Within revPBE, a (100) slab of tetragonal CaPd2As2 (I4/mmm) (slab thickness = 8.7 Å) (remark: doubtful) is found to have a near-Fermi-level density of states (DOS, window half-width ≈ 0.2 eV) of 0.432 states/eV per atom.

hcp Ag (P6_3/mmc) was studied in RPBE, where its near-Fermi-level density of states (DOS, window half-width ≈ 0.2 eV) equals 0.272 states/eV per atom and its mean Fermi speed equals 13.72 10⁵ m/s.

Within PW91, hexagonal AuZn (P6_3/mmc) is found to have a near-Fermi-level density of states (DOS, window half-width ≈ 0.2 eV) of 0.255 states/eV per atom and a mean Fermi speed of 10.79 10⁵ m/s.

orthorhombic PdSn (Pnma) was studied in DFT-PBEsol, where its near-Fermi-level density of states (DOS, window half-width ≈ 0.2 eV) equals 0.234 states/eV per atom.

Within DFT-PBEsol, a (001) film of MgPt2Al (around 10 Å in thickness, indices relative to the ordered structure's axes, outermost Mg exchanged for Cd) (remark: doubtful) is found to have a near-Fermi-level density of states (DOS, window half-width ≈ 0.2 eV) of 0.407 states/eV per atom.

A (010) slab of monoclinic Ti4CN3 (C2/m) (slab thickness = 4.5 Å) was studied in DFT (r2SCAN), where its near-Fermi-level density of states (DOS, window half-width ≈ 0.2 eV) equals 0.386 states/eV per atom.

A (11-20) slab of hexagonal Cu2SnBi (P-6m2) (slab thickness = 6.4 Å) was studied in MS2 (remark: doubtful), where its near-Fermi-level density of states (DOS, window half-width ≈ 0.2 eV) equals 0.441 states/eV per atom.

Within DFT-PBEsol, a (10-10) slab of hexagonal HfN (P6_3/mmc) (slab thickness = 8.1 Å) is found to have a near-Fermi-level density of states (DOS, window half-width ≈ 0.2 eV) of 0.345 states/eV per atom.

A sheet of WTeSe (Pm) (3 layers) was studied in PBE+D3(BJ) (remark: doubtful), where its near-Fermi-level density of states (DOS, window half-width ≈ 0.2 eV) equals 0.172 states/eV per atom.

Within WC, delta′-NbN (P63/mmc) is found to have a near-Fermi-level density of states (DOS, window half-width ≈ 0.2 eV) of 0.315 states/eV per atom and a mean Fermi speed of 4.098 10⁵ m/s.

Within DFT-PBEsol, a (10-10) slab of hcp Ru (P6_3/mmc) (slab thickness = 7.0 Å) is found to have a near-Fermi-level density of states (DOS, window half-width ≈ 0.2 eV) of 1.413 states/eV per atom.

Within PBE+D3, vulcanite (CuTe) is found to have a near-Fermi-level density of states (DOS, window half-width ≈ 0.2 eV) of 0.384 states/eV per atom and a mean Fermi speed of 6.706 10⁵ m/s.